Computed values

ScCaRaPO<sub>6</sub> in F-43m, cubic; GGA-PBEsol; Poisson's ratio (Hill average): 0.357; longitudinal speed of sound in a polycrystal: 6.334 km/s; transverse speed of sound in a polycrystal: 2.983 km/s; elastic Debye temperature: 442.1 K
C<sub>7</sub>Cl<sub>5</sub>N in Pc, monoclinic; r²SCAN+rVV10 (remark: doubtful); hole mass (harmonic mean over directions): 4.396 m_e
Cu<sub>2</sub>SrO<sub>3</sub> in Pmmn, orthorhombic, at 10 GPa; HSE06 hybrid DFT; computed band gap: 0.00 eV
PtPdLiGa in P4mm; r2SCAN meta-GGA; density: 11.51 g/cm³; mean distance to the nearest neighbour: 2.607 Å; lattice constant a: 3.071 Å; lattice constant c: 5.783 Å; mean distance from the Li site to its 12 nearest neighbours: 2.734 Å
GaBSi4P2 in I-4; r2SCAN meta-GGA; computed smallest direct gap: 0.495 eV
NiNbSi<sub>3</sub> in Cmmm, orthorhombic; HSE06 hybrid DFT; volume: 14.1 Å³ per atom
Cd<sub>3</sub>Hf<sub>5</sub> in P4/mmm, tetragonal; r2SCAN meta-GGA; mean distance to the nearest neighbour: 3.064 Å; lattice constant a: 3.083 Å; lattice constant c: 17.94 Å; mean distance from the Cd site to its first shell of neighbours: 3.118 Å
YLaNa<sub>2</sub>Te<sub>4</sub> in P2/m, monoclinic; BLYP (remark: doubtful: it includes the strain energy of another functional's geometry); formation energy: -1.50 eV per atom